Computed values

Compound, Space group, Method, N(EF) with SOC [per eV per atom]
Ti4SnPN2, "P-6m2, No. 187", r2SCAN, 0.52